## orthorhombic Ca(VO)2(PO4)2 [Fdd2]
r2SCAN+U results
effective density of states in the valence band at room temperature: 2.4e+20 per cm³
VB1–VB2 splitting in the spin channel of the VBM: 0.00 eV
splitting between the highest spin-up and highest spin-down valence states: 1.39 eV